DFT results

1. Y3PdLi2 [No. 123]: PET-OMat-S (machine-learned potential) (remark: without LO-TO splitting) highest optical phonon frequency at Γ 314 cm-1
2. Co2BiSbO6 [R-3]: PET-OMat-S (machine-learned potential) (remark: without LO-TO splitting) highest optical phonon frequency at Γ 609 cm-1
3. Sc2IrZn [Fm-3m]: PET-OMat-S (machine-learned potential) (remark: without LO-TO splitting) highest optical phonon frequency at Γ 250 cm-1
4. LaFe2C2 [No. 139]: PET-OMat-S (machine-learned potential) (remark: without LO-TO splitting) highest optical phonon frequency at Γ 585 cm-1
5. Ga2ScB3N6 [No. 189]: PET-OMat-S+D3(BJ) (machine-learned potential) (remark: doubtful: it relaxed to a cell whose proportions differ from the given one's by over 8%; without LO-TO splitting) highest optical phonon frequency at Γ 1141 cm-1
6. C8H4As2 [P21/c], at 2 GPa: r2SCAN+D3(BJ) (remark: without LO-TO splitting) highest optical phonon frequency at Γ 3194 cm-1
7. Ti4Ge3O [No. 65]: MACE-MPA-0 (machine-learned potential) (remark: doubtful: it relaxed to a cell whose proportions differ from the given one's by over 8%; without LO-TO splitting) highest optical phonon frequency at Γ 485 cm-1
8. Mg2RhAl3 [No. 166]: PET-MAD-S 1.6 (machine-learned potential) (remark: without LO-TO splitting) highest optical phonon frequency at Γ 455 cm-1
9. Pd4NiCuSn2 [No. 47], [010]–[001] shear strain: +3%: MACE-MPA-0 (machine-learned potential) (remark: without LO-TO splitting) highest optical phonon frequency at Γ 195 cm-1
10. BaNiPb2 [No. 63]: PBEsol (remark: without LO-TO splitting) highest optical phonon frequency at Γ 188 cm-1
11. MnCo2Ni8 [No. 12]: MACE-MPA-0 (machine-learned potential) (remark: without LO-TO splitting) highest optical phonon frequency at Γ 245 cm-1
12. ZnPb4S4Se [No. 1]: PET-OMat-S (machine-learned potential) (remark: without LO-TO splitting) highest optical phonon frequency at Γ 247 cm-1
13. Hg7Cu [No. 69]: r²SCAN (remark: without LO-TO splitting) highest optical phonon frequency at Γ 139 cm-1
14. Pt7Pd2 [P-31m]: PET-OMat-S (machine-learned potential) (remark: without LO-TO splitting) highest optical phonon frequency at Γ 183 cm-1
15. Ti3V2C3N2 [I4/mmm]: MACE-MPA-0 (machine-learned potential) (remark: without LO-TO splitting) highest optical phonon frequency at Γ 622 cm-1
16. Cr3B2 [No. 127]: MACE-MPA-0 (machine-learned potential) (remark: without LO-TO splitting) highest optical phonon frequency at Γ 731 cm-1